{"compound": "CClF3", "space_group": "R3m", "system": "(01-12) surface", "method": "r2SCAN+rVV10", "specific surface energy [J/m^2]": 0.1}
{"compound": "Cd2B9N9", "space_group": "P-1", "system": "(001) surface", "method": "DFT (r2SCAN)", "specific surface energy [J/m^2]": 0.1}
{"compound": "Al10 Li5 N20 Nb3 V2", "space_group": "P21", "system": "(100) facet", "method": "DFT (r2SCAN)", "specific surface energy [J/m^2]": 1.8}
{"compound": "Ca1 Hg1 Mg4 Si1", "space_group": "P4/mmm", "system": "(001) facet", "method": "DFT (r2SCAN)", "specific surface energy [J/m^2]": 0.5}
{"compound": "silver tetraiodozincate (Ag2ZnI4)", "space_group": "I-4", "system": "(001) facet, differently terminated", "method": "DFT (r2SCAN)", "specific surface energy [J/m^2]": 0.2}
{"compound": "Ba2 F24 Ga4 Mg7 Rb2", "space_group": "Fd-3m", "system": "(111) facet", "method": "DFT (r2SCAN)", "remark": "may be polar", "specific surface energy [J/m^2]": 0.6}
{"compound": "Al2 Fe1 Pt1", "space_group": "P4/mmm", "system": "(211) facet", "method": "DFT (r2SCAN)", "specific surface energy [J/m^2]": 1.8}
{"compound": "nitryl fluoride (NO2F)", "space_group": "Cmcm", "system": "(111) facet", "method": "r2SCAN+rVV10", "specific surface energy [J/m^2]": 0.1}
{"compound": "Al3 As3 Be1 Te1", "space_group": "Pmn21", "system": "(010) facet", "method": "DFT (r2SCAN)", "specific surface energy [J/m^2]": 0.4}
{"compound": "O3 Ti1 V1", "space_group": "R-3", "system": "(10-14) facet", "method": "r2SCAN+U", "specific surface energy [J/m^2]": 1.4}
{"compound": "Mg4 O5 V1", "space_group": "I4/mmm", "system": "(110) facet", "method": "r2SCAN+U", "specific surface energy [J/m^2]": 1.1}
{"compound": "Ag1 In1 Te4 Zn2", "space_group": "I-42m", "system": "(110) facet", "method": "r2SCAN+rVV10", "specific surface energy [J/m^2]": 0.4}